We ran DFT-r2SCAN on CrFeB in Ima2 (remark: metallic, and in good metals electrons carry most of the heat) and found that its Pugh's ratio B/G is 1.25, its compressional wave velocity is 7.80 km s⁻¹, its speed of sound (transverse waves) is 4.85 km s⁻¹, its v_m is 5.35 km s⁻¹, its Debye temperature (Θ_D) is 761 K and its minimum lattice thermal conductivity is 2.2 W/m-K.

When rhombohedral Y2Zn12Al5 in R-3m, #166 is calculated with DFT-r2SCAN (remark: metallic, and in good metals electrons carry most of the heat), the Pugh's ratio B/G is 2.42, the compressional wave velocity is 4.83 km s⁻¹, the speed of sound (transverse waves) is 2.49 km s⁻¹, the v_m is 2.79 km s⁻¹, the Debye temperature (Θ_D) is 329 K and the minimum lattice thermal conductivity is 0.86 W/m-K.

When tetragonal copper tungsten selenide in P-42m, #111 is calculated with r2SCAN+rVV10, the Pugh's ratio B/G is 1.60, the compressional wave velocity is 2.84 km s⁻¹, the speed of sound (transverse waves) is 1.66 km s⁻¹, the v_m is 1.84 km s⁻¹, the Debye temperature (Θ_D) is 190 K and the minimum lattice thermal conductivity is 0.41 W/m-K.

When MgV2Ru3 in P4/mmm is calculated with DFT-r2SCAN (remark: metallic, and in good metals electrons carry most of the heat), the Pugh's ratio B/G is 1.76, the compressional wave velocity is 6.34 km s⁻¹, the speed of sound (transverse waves) is 3.60 km s⁻¹, the v_m is 4.01 km s⁻¹, the Debye temperature (Θ_D) is 496 K and the minimum lattice thermal conductivity is 1.3 W/m-K.

We ran r2SCAN+rVV10 on Ba2HfSe3S in Immm and found that its Pugh's ratio B/G is 1.94, its compressional wave velocity is 4.09 km s⁻¹, its speed of sound (transverse waves) is 2.26 km s⁻¹, its v_m is 2.52 km s⁻¹, its Debye temperature (Θ_D) is 242 K and its minimum lattice thermal conductivity is 0.50 W/m-K.

When CaMnRhGe2 in I-4m2 is calculated with DFT-r2SCAN (remark: metallic, and in good metals electrons carry most of the heat), the Pugh's ratio B/G is 1.91, the compressional wave velocity is 5.04 km s⁻¹, the speed of sound (transverse waves) is 2.80 km s⁻¹, the v_m is 3.12 km s⁻¹, the Debye temperature (Θ_D) is 354 K and the minimum lattice thermal conductivity is 0.86 W/m-K.

When orthorhombic Sc2Ni2Ga in Immm, #71 is calculated with DFT-r2SCAN (remark: metallic, and in good metals electrons carry most of the heat), the Pugh's ratio B/G is 2.79, the compressional wave velocity is 5.51 km s⁻¹, the speed of sound (transverse waves) is 2.72 km s⁻¹, the v_m is 3.05 km s⁻¹, the Debye temperature (Θ_D) is 362 K and the minimum lattice thermal conductivity is 0.97 W/m-K.

We ran DFT-r2SCAN on tetragonal Ag2SiP2 in I-42d, #122 and found that its Pugh's ratio B/G is 2.30, its compressional wave velocity is 5.19 km s⁻¹, its speed of sound (transverse waves) is 2.72 km s⁻¹, its v_m is 3.05 km s⁻¹, its Debye temperature (Θ_D) is 344 K and its minimum lattice thermal conductivity is 0.85 W/m-K.

We ran r2SCAN+U+rVV10 on tetragonal Sr2FeO3Br in P4/nmm, #129 and found that its Pugh's ratio B/G is 1.43, its compressional wave velocity is 4.65 km s⁻¹, its speed of sound (transverse waves) is 2.79 km s⁻¹, its v_m is 3.09 km s⁻¹, its Debye temperature (Θ_D) is 360 K and its minimum lattice thermal conductivity is 0.87 W/m-K.

We ran r2SCAN+U on trigonal LiMnVF6 in P321, #150 and found that its Pugh's ratio B/G is 2.32, its compressional wave velocity is 5.98 km s⁻¹, its speed of sound (transverse waves) is 3.13 km s⁻¹, its v_m is 3.50 km s⁻¹, its Debye temperature (Θ_D) is 465 K and its minimum lattice thermal conductivity is 1.4 W/m-K.

We ran DFT-r2SCAN on tetragonal Y5Ga2Ge in I4/mcm, #140 (remark: metallic, and in good metals electrons carry most of the heat) and found that its Pugh's ratio B/G is 1.84, its compressional wave velocity is 4.54 km s⁻¹, its speed of sound (transverse waves) is 2.55 km s⁻¹, its v_m is 2.84 km s⁻¹, its Debye temperature (Θ_D) is 287 K and its minimum lattice thermal conductivity is 0.62 W/m-K.

We ran DFT-r2SCAN on Ti2NiRu in P4/mmm (remark: metallic, and in good metals electrons carry most of the heat) and found that its Pugh's ratio B/G is 2.37, its compressional wave velocity is 6.32 km s⁻¹, its speed of sound (transverse waves) is 3.29 km s⁻¹, its v_m is 3.68 km s⁻¹, its Debye temperature (Θ_D) is 455 K and its minimum lattice thermal conductivity is 1.2 W/m-K.

When hexagonal Hf6PtBi2 in P-62m, #189 is calculated with DFT-r2SCAN (remark: metallic, and in good metals electrons carry most of the heat), the Pugh's ratio B/G is 2.03, the compressional wave velocity is 3.84 km s⁻¹, the speed of sound (transverse waves) is 2.09 km s⁻¹, the v_m is 2.34 km s⁻¹, the Debye temperature (Θ_D) is 248 K and the minimum lattice thermal conductivity is 0.57 W/m-K.

We ran DFT-r2SCAN on tetragonal Sc2MgZn2 in P4/mbm, #127 (remark: metallic, and in good metals electrons carry most of the heat) and found that its Pugh's ratio B/G is 1.58, its compressional wave velocity is 5.62 km s⁻¹, its speed of sound (transverse waves) is 3.30 km s⁻¹, its v_m is 3.66 km s⁻¹, its Debye temperature (Θ_D) is 403 K and its minimum lattice thermal conductivity is 0.93 W/m-K.

We ran DFT-r2SCAN on Sc5RhAg4 in P4/mmm (remark: metallic, and in good metals electrons carry most of the heat) and found that its Pugh's ratio B/G is 3.09, its compressional wave velocity is 4.63 km s⁻¹, its speed of sound (transverse waves) is 2.20 km s⁻¹, its v_m is 2.47 km s⁻¹, its Debye temperature (Θ_D) is 275 K and its minimum lattice thermal conductivity is 0.70 W/m-K.

When tetragonal ordered Hf0.25Zr0.75Fe in P4/mmm, #123 is calculated with DFT-r2SCAN (remark: metallic, and in good metals electrons carry most of the heat), the Pugh's ratio B/G is 2.07, the compressional wave velocity is 4.94 km s⁻¹, the speed of sound (transverse waves) is 2.68 km s⁻¹, the v_m is 2.99 km s⁻¹, the Debye temperature (Θ_D) is 353 K and the minimum lattice thermal conductivity is 0.90 W/m-K.